GGA-PBE predicts that Si3As4 in P-43m (on the lattice of Ge3As4) has an effective mass of electrons of 0.34 m_e.